Simulation summary

- Hg2SiGeN4 in P3m1, 1 + 1 superlattice: PBEsol (remark: doubtful) density of states within about 0.4 eV of the Fermi level 0.127 states/eV per atom
- PtSeTe, isolated sheet: PBE theoretical smallest direct gap 1.404 eV